{"compound": "potarite (PdHg)", "space_group": "P4/mmm", "system": "spin-orbit: if heavy", "method": "the Boltzmann equation for a metal (r2SCAN, scaled by Ziman's formula, with PBEsol's spin-orbit correction)", "r2SCAN Ziman electron-phonon resistivity at 77 K, SOC-corrected where applicable [uOhm cm]": 0.94}
{"compound": "Sc4Sb3Te", "space_group": "Cmmm", "method": "the Boltzmann equation for a metal (r2SCAN, scaled by Ziman's formula, with PBEsol's spin-orbit correction)", "r2SCAN Ziman electron-phonon resistivity at 77 K, SOC-corrected where applicable [uOhm cm]": 2.75}
{"compound": "MoOs3Si4", "space_group": "R3", "system": "spin-orbit: if heavy", "method": "the Boltzmann equation for a metal (r2SCAN, scaled by Ziman's formula, with PBEsol's spin-orbit correction)", "r2SCAN Ziman electron-phonon resistivity at 77 K, SOC-corrected where applicable [uOhm cm]": 18.38}
{"compound": "ordered Hf0.75Zr0.25C", "space_group": "R-3m", "method": "the Boltzmann equation for a metal (r2SCAN, scaled by Ziman's formula, with PBEsol's spin-orbit correction)", "r2SCAN Ziman electron-phonon resistivity at 77 K, SOC-corrected where applicable [uOhm cm]": 1.01}
{"compound": "PtTe", "space_group": "P-3m1", "system": "spin-orbit: if heavy", "method": "the Boltzmann equation for a metal (r2SCAN, scaled by Ziman's formula, with PBEsol's spin-orbit correction)", "r2SCAN Ziman electron-phonon resistivity at 77 K, SOC-corrected where applicable [uOhm cm]": 5.98}
{"compound": "LuPd2Ag2", "space_group": "Cmmm", "system": "spin-orbit: if heavy", "method": "the Boltzmann equation for a metal (r2SCAN, scaled by Ziman's formula, with PBEsol's spin-orbit correction)", "r2SCAN Ziman electron-phonon resistivity at 77 K, SOC-corrected where applicable [uOhm cm]": 1.30}
{"compound": "PdAgAu", "space_group": "I41/amd", "system": "spin-orbit: if heavy", "method": "the Boltzmann equation for a metal (r2SCAN, scaled by Ziman's formula, with PBEsol's spin-orbit correction)", "r2SCAN Ziman electron-phonon resistivity at 77 K, SOC-corrected where applicable [uOhm cm]": 0.70}
{"compound": "CsAu3In6", "space_group": "R-3m", "system": "spin-orbit: if heavy", "method": "the Boltzmann equation for a metal (r2SCAN, scaled by Ziman's formula, with PBEsol's spin-orbit correction)", "r2SCAN Ziman electron-phonon resistivity at 77 K, SOC-corrected where applicable [uOhm cm]": 5.23}